Q: What does DFT-PBEsol give for Heusler InPd<sub>2</sub>Gd (-1% biaxial strain in the (001) plane) (remark: without LO-TO splitting)?
A: The top zone-centre optical mode is 143 cm-1.

Q: What does DFT-HSE06 give for TaLaBa<sub>2</sub>O<sub>6</sub> [No. 148] (remark: without LO-TO splitting)?
A: The top zone-centre optical mode is 795 cm-1.